First-principles data

1. orthorhombic UWB4 (space group Cmmm): r2SCAN meta-GGA centroid of the U-projected phonon DOS 131 cm⁻¹, centroid of the W-projected phonon DOS 163 cm⁻¹, centroid of the B-projected phonon DOS 600 cm⁻¹
2. chalcopyrite GaAs0.5P0.5: r2SCAN meta-GGA centroid of the Ga-projected phonon DOS 178 cm⁻¹, centroid of the As-projected phonon DOS 191 cm⁻¹, centroid of the P-projected phonon DOS 316 cm⁻¹
3. orthorhombic YF3 (space group Cmcm): r2SCAN meta-GGA centroid of the Y-projected phonon DOS 195 cm⁻¹, centroid of the F-projected phonon DOS 306 cm⁻¹
4. tetragonal Rb2Ba6Sb5HO (space group I4/mcm): r²SCAN+rVV10 centroid of the Rb-projected phonon DOS 66 cm⁻¹, centroid of the Ba-projected phonon DOS 81 cm⁻¹, centroid of the Sb-projected phonon DOS 88 cm⁻¹, centroid of the O-projected phonon DOS 280 cm⁻¹, centroid of the H-projected phonon DOS 594 cm⁻¹
5. orthorhombic La2S3 (space group Pnma): r²SCAN+rVV10 centroid of the La-projected phonon DOS 114 cm⁻¹, centroid of the S-projected phonon DOS 214 cm⁻¹
6. trigonal InSnSe (space group P-3m1): r²SCAN+rVV10 DOS-weighted average phonon frequency ω_av 122 cm⁻¹, Debye temperature from the mean phonon frequency 233 K, widest phononic band gap 12 cm⁻¹, ZPE 22.6 meV per atom, constant-volume specific heat (Cv, 298 K) 0.231 J/(g K)
7. 4H-SnSe2 (space group P63mc): r²SCAN+rVV10 centroid of the Sn-projected phonon DOS 129 cm⁻¹, centroid of the Se-projected phonon DOS 142 cm⁻¹
8. tetragonal HfCuSiAs (space group P4/nmm): r2SCAN meta-GGA centroid of the Hf-projected phonon DOS 128 cm⁻¹, centroid of the Cu-projected phonon DOS 139 cm⁻¹, centroid of the Si-projected phonon DOS 293 cm⁻¹, centroid of the As-projected phonon DOS 190 cm⁻¹
9. Cs3Mo2O7Br (space group P63/mmc): r2SCAN meta-GGA centroid of the Cs-projected phonon DOS 61 cm⁻¹, centroid of the Mo-projected phonon DOS 284 cm⁻¹, centroid of the O-projected phonon DOS 409 cm⁻¹, centroid of the Br-projected phonon DOS 68 cm⁻¹
10. Ba12Cl5F19 (space group P-62m): r2SCAN meta-GGA centroid of the Ba-projected phonon DOS 105 cm⁻¹, centroid of the Cl-projected phonon DOS 134 cm⁻¹, centroid of the F-projected phonon DOS 217 cm⁻¹
11. K2NaInAs2 (space group Ibam): r²SCAN+rVV10 centroid of the K-projected phonon DOS 102 cm⁻¹, centroid of the Na-projected phonon DOS 174 cm⁻¹, centroid of the In-projected phonon DOS 117 cm⁻¹, centroid of the As-projected phonon DOS 127 cm⁻¹
12. LaCr4Al8 (space group I4/mmm): r2SCAN meta-GGA centroid of the La-projected phonon DOS 119 cm⁻¹, centroid of the Cr-projected phonon DOS 206 cm⁻¹, centroid of the Al-projected phonon DOS 252 cm⁻¹